First-principles data

Q: What does PBEsol give for a (010)-oriented W₂Mo surface in Fmmm (film 6.7 angstroms in thickness)?
A: The E_surf is 3.48 J m⁻².

Task: estimate the PBE result for a (010)-oriented GeSi₂N₄ surface in P2₁/m (film 7.4 angstroms in thickness) (remark: doubtful: it includes the strain energy of another functional's geometry).
Answer: E_surf 2.39 J m⁻²

Task: estimate the MACE-MPA-0 (machine-learned potential) result for a (010)-oriented Cs₃OCl surface in Pnma (film 4.5 angstroms in thickness).
Answer: E_surf 0.09 J m⁻²

Q: What does PBE give for a (010)-oriented HfVO₄ surface in Pc (film 14.8 angstroms in thickness)?
A: The E_surf is 1.18 J m⁻².